Simulation summary

Task: estimate the the study of doping limits (r²SCAN+rVV10, against HSE06's band edges) result for CuP10 (P-1).
Answer: n-type doping limit below the conduction band minimum 0.35 eV and p-type dopability limit above the valence band edge 0.38 eV